DFT results

KPrSiSe4 in No. 4
functional: r²SCAN with the gap of HSE06, with independent particles
film's extinction coefficient k at 193 nm: 1.60
film's refractive index n at 193 nm: 2.47